## CH₂NH* → CHNH* + H* on Ru(101̄1)
optB88-vdW//rev-vdW-DF2 results
remark: the same calculation in rev-vdW-DF2 missed its lab check
ETS − EIS, with the adsorbed reactant as initial state: 0.14 eV
energy of the activated complex relative to the reactant in the gas phase: -2.16 eV